Simulation summary

## unsupported 5-cation-layer Hf0.5Zr0.5O2 (101) slab cleaved from the tetragonal P42/nmc phase, indexed using lattice parameters 3.6, 3.6 and 5.2 Å, Hf planes alternating with Zr planes, 4 additional peroxidic O per 45 Å² on each of the two surfaces
r2SCAN+rVV10 results
remark: not checked against measurements; it may have no barrier to the lower form; only metastable
mean bond length of O bound to 3 cations (at the face with the higher vacuum level): 2.10 Å
mean Bader charge of O bound to 3 cations (at the face with the higher vacuum level): -1.31 e
mean bond length of O bound to 4 cations (at the face with the higher vacuum level): 2.22 Å
mean Bader charge of O bound to 4 cations (at the face with the higher vacuum level): -1.35 e
mean bond length of peroxide O bound to 2 cations (at the face with the higher vacuum level): 2.17 Å
mean Bader charge of peroxide O bound to 2 cations (at the face with the higher vacuum level): -0.67 e

## slab model of the orthorhombic Pbcn ZrO2 (111) surface (free-standing, 5 cation layers), hkl in the 5.0 × 5.6 × 5.2 Å cell setting, O → 2 F substitution at a coverage of 2 per 48 Å² on each surface
r2SCAN+rVV10 results
remark: not checked against measurements; the Pbcn crystal isn't quite a minimum
mean bond length of O bound to 3 cations (at the surface): 2.12 Å
mean Bader charge of O bound to 3 cations (at the surface): -1.34 e